DFT results

According to PBE0-D3(BJ), gaseous MoF5(NHtBu) has an electric dipole moment of 5.58 D, an E_HOMO of -8.66 eV, a calculated ΔE_HOMO-LUMO of 4.27 eV, a ZPVE of 396.4 kJ/mol, a standard molar entropy S°_m(298 K) of 483 J/(mol K) and a harmonic IR peak position of the most intense band of 726 cm^-1.

According to transition-state theory on r²SCAN-D4//PBE0-D3(BJ), the gas-phase reaction Ta(NEt2)5 + H2S → Ta(NEt2)4(SH) + HNEt2 (remark: not checked against measurements; the barrier from the reactants' complex may be much higher) has a common logarithm of the pseudo-unimolecular rate constant in s⁻¹ at 200 °C with the co-reactant at 100 Pa of -1.9, a common logarithm of the pseudo-unimolecular rate constant in s⁻¹ at 300 °C with the co-reactant at 100 Pa of -1.3 and a common logarithm of the pseudo-unimolecular rate constant in s⁻¹ at 400 °C with the co-reactant at 100 Pa of -0.9.

At the CCSD(T)//ωB97X-D3(BJ) level, the gas-phase dissociation AlH(OiPr) → AlH + OiPr (remark: not checked against measurements) shows a bond dissociation energy at 0 K of 3.53 eV.

According to r²SCAN, Co on Zn's site at the coherent twin boundary on (111) in ZnSe (space group F-43m) (a rotation twin, charge 0) has a QTAIM charge of Co in the site adjacent to the fault plane of 0.84 e, a shortest interatomic distance from Co at the site adjacent to the fault plane (closest site) of 2.422 Å, a Bader charge of Co far from the fault of 0.84 e, a nearest-neighbor distance of Co far from the fault of 2.421 Å and a defect relaxation volume away from the fault, in the bulk-like region of -2.2 Å^3.

According to r²SCAN-D4//ωB97X-D3(BJ), the product complex of the gas-phase ligand exchange Ir(acac)(cod) + SiH2Cl2 → Ir(cod)Cl + SiH2ClOC(CH3)(CHC(CH3)(O)) (singlet; acac: acetylacetonate, cod: 1,5-cyclooctadiene) (remark: not checked against measurements) has an enthalpy relative to the separated reactants at 298 K of -36.4 kJ/mol.

At the RPA@PBEsol//r²SCAN+rVV10 level, HF(ads) on surface-fluorinated monoclinic-phase HfO2(-111) with 18.3 F per 100 Å² (intact molecule, surface coverage 0.76 nm^-2) (remark: not checked against measurements; the surface is metastable, as it has a lower form; a bond of the surface opens) shows an adsorbate binding energy E_b (more negative = stronger binding) of -0.64 eV.

According to ωB97X-D3(BJ), gaseous TaF3(NH2) (name: amidotrifluorotantalum) has a zero-point vibrational energy (ZPVE) of 0.840 eV, a lowest harmonic vibrational wavenumber of 110 cm^-1 and an ω_max (harmonic) of 3662 cm^-1.

According to LAK on r²SCAN geometries, an In atom (neighbours O at 2.06, 2.10, 2.15 and 2.16 Å; nearest metal Zn at 2.91 Å; 1.86 Å from the defect) at an O vacancy holding one H (charge 0; as H on metal; the missing O was bonded to 1 In and 2 Zn; nearest metals Zn at 1.8 Å, In at 1.9 Å, Zn at 2.1 Å, Zn at 2.5 Å and Zn at 3.2 Å) in amorphous InGaZnO4 of low density (5.24 g/cm³) (remark: a learned potential made the glass; this form is never the stable one in HSE06) has an atomic s spin population ρ_s in the PAW sphere of 0.032 electrons, a p-orbital spin population in the atom's PAW sphere of 0.039 electrons and a n_d↑ − n_d↓ in the atom's PAW sphere of 0.018 electrons.

According to transition-state theory on rev-vdW-DF2//r²SCAN+rVV10, tricarbonyl(trimethylenemethane)ruthenium adsorbed on a full inhibitor layer of aniline (bound by aniline → C6H6N* + ½ H2; 1.9 per nm²), less one molecule per cell, on clean Ru(0001) (in-plane cell area 1.57 nm², pressure of the gas 10 Pa) (remark: not checked against measurements; with estimated vibrations) has a log10 θ_mol,eq (fractional, non-reactive) at 250 °C of 0.0.

At the r²SCAN+rVV10//rev-vdW-DF2 level, Si2Cl6(ads) → 2 SiCl3(ads) on NiSi(111) with Ni/Si termination (remark: the same calculation in rev-vdW-DF2 missed its lab check; only an estimate, as no saddle converged) shows a reaction barrier measured from the adsorbed reactant of 0.75 eV and an E_TS relative to the gas-phase reactant of 0.18 eV.

At the PBEsol on HSE06 geometries level, an oxygen divacancy (Va_O–Va_O) in ordered Hf0.5Zr0.5O2 (space group No. 7) (polar orthorhombic phase, Hf and Zr in alternate (001) planes, charge -1, spin 1/2, on the O site with 2 Hf and 2 Zr at a mean 2.19 Å and the O site with 2 Hf and 2 Zr at a mean 2.19 Å, about C1 symmetry, nucleus: Zr with 6 O at 2.09 to 2.33 Å, 3.44 Å from the atom with the most spin) (remark: this charge is never the stable one) shows a ∫(ρ↑ − ρ↓) dV over the atom's Voronoi cell of 0.081 electrons.

According to rev-vdW-DF2, CHC on Cu(111) has a shortest adsorbate-to-substrate C–Cu bond distance of 1.89 Å, a d_C–C of the adsorbed species of 1.30 Å and a C–H bond distance in the adsorbate of 1.09 Å.

At the transition-state theory on optB88-vdW//r²SCAN+rVV10 level, the reaction Ru(chd)(CO)3 → Ru(chd)(CO)2* + CO (Ru(chd)(CO)3 = tricarbonyl(1,3-cyclohexadiene)ruthenium) at a full inhibitor layer of acetylacetone (enol) (bound by Hacac + NH2* → C5H7O2* + NH3; 3.4 per nm²), less one molecule per cell, on amorphous Si3N4 surface with 4.3 NH2 nm⁻² and 4.3 NH nm⁻² (in-plane cell area 1.16 nm², pressure of the gas 10 Pa) (remark: not checked against measurements; a lower path may exist; from a constrained structure, not a true saddle; its edge-sharing tetrahedra may be unusually reactive; one patch of a glass that a learned potential made; the slab has a lower form; with estimated vibrations) shows a log10 of the net turnover frequency in s⁻¹ at 150 °C, neglecting competing reactions of -17.1, a log10 of the net turnover frequency in s⁻¹ at 250 °C, neglecting competing reactions of -14.0 and a log10 of the net turnover frequency in s⁻¹ at 350 °C, neglecting competing reactions of -11.8.

At the r²SCAN+rVV10 on rev-vdW-DF2 geometries level, an ordered monolayer of the amine C12H27N (R-NH2 → RNH2*, R = dodecyl) on pristine α-Al2O3(0001) (3.41 molecules/nm², 2 per cell) (remark: this kind of calculation missed its lab check; such changes were mostly too negative) shows a coating-induced vacuum level shift without band bending of -2.33 eV.

According to a collision-limit estimate on CCSD(T)//PBE0-D3(BJ), the gas-phase reaction InF3 → InF2 + F (remark: not checked against measurements) has a log₁₀ of the upper-bound high-pressure-limit rate coefficient in s⁻¹ at 200 °C of -29.5, a log₁₀ of the upper-bound high-pressure-limit rate coefficient in s⁻¹ at 300 °C of -21.4 and a log₁₀ of the upper-bound high-pressure-limit rate coefficient in s⁻¹ at 400 °C of -15.6.

At the ωB97M-V//PBE0-D3(BJ) level, the gas-phase reaction NbH(NMe2)4 → Nb(NMe2)3 + HNMe2 (remark: not checked against measurements) shows a ΔH(298 K) of reaction of 162.0 kJ/mol, a Gibbs free energy of reaction at 298 K and 1 bar of 104 kJ/mol, a Gibbs free energy of reaction at 500 K and 1 bar of 64 kJ/mol and a Gibbs free energy of reaction at 700 K and 1 bar of 26 kJ/mol.